DFT results

With DFT-r2SCAN, we obtain for ZnNi5 (space group #65) (+3% strain along the [100] axis, no transverse cell relaxation) an electronic DOS in a window of about ±0.2 eV centered on the Fermi energy of 0.981 states/eV per atom, a spin polarization ratio near the Fermi energy of -61.86 % and a maximum atom-resolved spin moment of 0.586 μB. With DFT-HSE06, we obtain for L12 TiRh3 an average Fermi velocity of 6.102 10⁵ m/s. Calculations on Pb2CdSnS4 (space group Pmm2) with DFT-PBEsol yield a power reflection coefficient at 589 nm of 46.87 %, a 589 nm refractive index of 4.372, a k (589 nm) of 2.014, a 193 nm refractive index of 1.154 and a k (193 nm) of 1.734. With MS-B86bl, we obtain for rutile RuO2 an electronic DOS in a window of about ±0.2 eV centered on the Fermi energy of 0.492 states/eV per atom. With DFT-r2SCAN, we obtain for Au7Ag2 (space group #162) a ΔEf of 0.0 eV per atom. Calculations on HfPt2Se5Te (space group #156) (-1.5% biaxial strain parallel to (0001)) with r2SCAN+rVV10 yield a lattice parameter a of 3.702 Å, a lattice parameter c of 17.58 Å, a mass density of 8.683 g/cc, a mean nearest-neighbour distance of 2.575 Å, a shortest Hf–neighbor distance in the first coordination shell of 2.636 Å and a longest Hf–neighbour distance in the first coordination sphere of 2.858 Å. Calculations on YScAl4N6 (space group Pm) with MACE-MPA-0 (machine-learned potential) yield a volume of 11 Å³ per atom. Calculations on CsCl-type CsBr (-0.8% biaxial strain parallel to (110)) with DFT (LDA) yield a calculated band-gap energy of 4.5 eV. In experiments on unstrained CsBr (CsCl type, Pm-3m), the band gap is 7.3 eV (mostly low-temperature values).